Computed values

| crystal | space group | case | functional | remark | computed minimum direct band gap [eV] | measured |
|---|---|---|---|---|---|---|
| CoI3 | R-3 | atomically thin sheet, 2 layers | PBEsol | - | 0.755 | - |
| In2AlNAs2 | P3m1 | (11-20) surface, 7.9 Å film | HSE06 | - | 1.163 | - |
| CdO | Pm-3n | (001) surface plane, 11.4 Å film | r2SCAN | doubtful: the gap is so narrow that the bands may be crossed or inverted | 0.145 | bulk CdO (rocksalt, Fm-3m): smallest direct gap 2.3 eV (optical band gap) |
| AlMo2WN4 | P3m1 | (11-20) surface plane, 5.9 Å film | HSE06 | - | 0.533 | - |
| Sc2S3 | R-3c | (10-10) surface plane, 5.5 Å film | HISS | - | 3.290 | bulk Sc2S3 (Fddd): band gap 2.8 eV |
| Cs2TeO2F4 | C2/m | (010) surface plane, 9.4 Å film | HSE06 | - | 5.054 | - |
| RhKSe2 | P-3m1 | (10-10) surface plane, 6.6 Å film | HISS+SOC | - | 1.555 | - |
| ZnSe | R3m | (11-20) surface, 4.0 Å film | HSEsol | - | 3.606 | bulk ZnSe (cubic, F-43m): band gap 2.67 eV (300 K) |